Simulation summary

GGA-PBEsol predicts that Ni3Sn-type LaAl3 (space group P63/mmc) (r2SCAN structure) has an a-axis ρ₀λ figure of merit in the constant-mean-free-path approximation of 38.5 ×10⁻¹⁶ Ω m², a ρλ along the c axis at constant λ of 12.9 ×10⁻¹⁶ Ω m² and a ratio λ/⟨σ⟩ of mean free path to direction-averaged conductivity (constant λ) of 23.2 ×10⁻¹⁶ Ω m².
r²SCAN gives Sc3RhC4 (space group No. 12) (r2SCAN cell and atomic positions, with b > a > c) a ratio λ/⟨σ⟩ of mean free path to direction-averaged conductivity (constant λ) of 40.7 ×10⁻¹⁶ Ω m².
TASK predicts that LuNi2Ge2 (space group No. 139) (remark: not checked against measurements) has an a-axis ρ₀λ figure of merit in the constant-mean-free-path approximation of 12.1 ×10⁻¹⁶ Ω m², a ρλ along the c axis at constant λ of 8.80 ×10⁻¹⁶ Ω m² and a (ρ₀λ)_avg, average over transport directions, constant mean free path of 10.8 ×10⁻¹⁶ Ω m².
GGA-PBEsol predicts that CsCl-type RhAl (r²SCAN geometry) has a ρ₀λ product (constant mean free path approximation) of 17.0 ×10⁻¹⁶ Ω m².